## NaLiLa2Ti4O12 (#1)
GGA-PBEsol results
calculated band gap: 2.27 eV

## BaPbZr2O6 (#38), -3% biaxial strain in (100), no Poisson relaxation
PET-OMAD-S+D3(BJ) (machine-learned potential) results
strain energy: 32.72 meV/atom
half-trace of the in-plane stress tensor (compression negative): -13.35 GPa

## InB3Al2N6 (Cm)
GGA-PBEsol results
calculated minimum vertical band gap: 1.826 eV

## Ca3SbPO8 (#160)
HSE06 results
calculated minimum vertical band gap: 5.098 eV

## KAlNb2O6 (#123)
MACE-MPA-0 (machine-learned potential) results
volume per atom: 13.3 Å3/atom

## GaAlB2N4 (#8), under uniaxial strain of +3% in the [001] direction, other dimensions fixed
GGA-PBEsol results
strain energy: 12.05 meV/atom
uniaxial stress (tension positive): 15.53 GPa

## MgAlCH (#123)
RPBE results
K0: 114 GPa

## SiGe (Pmm2), +3% biaxial strain in the (001) plane
rev-vdW-DF2 results
half-trace of the in-plane stress tensor (compression negative): 3.735 GPa